DFT results

Hf3Ni4Si4 in Immm was studied in r²SCAN, where its shear modulus of elasticity equals 122.1 GPa and its modulus of elasticity in tension equals 301 GPa.
Within r²SCAN, Hf2Ir2PbBi in P-4m2 is found to have a shear modulus of elasticity of 43 GPa and a modulus of elasticity in tension of 118 GPa.
Sc2Ir3Cu6Zn6 in I4/mmm was studied in r²SCAN, where its shear modulus of elasticity equals 54 GPa and its modulus of elasticity in tension equals 145 GPa.
Ba2Sr2Hg3O7 in R-3m was studied in r²SCAN, where its shear modulus of elasticity equals 13 GPa and its modulus of elasticity in tension equals 35 GPa.
Ta2Co3Si in P63/mmc was studied in r²SCAN, where its shear modulus of elasticity equals 134 GPa and its modulus of elasticity in tension equals 345 GPa.
LiMgIrSb in F-43m was studied in r²SCAN, where its shear modulus of elasticity equals 49 GPa and its modulus of elasticity in tension equals 127 GPa.
Ba3Co2Si2F4 in I4/mmm (no spin) was studied in r²SCAN, where its shear modulus of elasticity equals 29 GPa and its modulus of elasticity in tension equals 77 GPa.
Within r²SCAN+rVV10, KCo2As2 in I4/mmm is found to have a shear modulus of elasticity of 38 GPa and a modulus of elasticity in tension of 94 GPa.
Cs2CrVF6 in I4/mmm was studied in r²SCAN+U, where its shear modulus of elasticity equals 30 GPa and its modulus of elasticity in tension equals 75 GPa.
Within r²SCAN+rVV10, Ba2TbO3I in P4/nmm is found to have a shear modulus of elasticity of 30 GPa and a modulus of elasticity in tension of 74 GPa.
Within GGA-PBE, WIrB in Pnma is found to have a shear modulus of elasticity of 80.9 GPa and a modulus of elasticity in tension of 220 GPa.
Within GGA-PBE, TmPdPtSn in F-43m is found to have a shear modulus of elasticity of 20.1 GPa and a modulus of elasticity in tension of 57 GPa.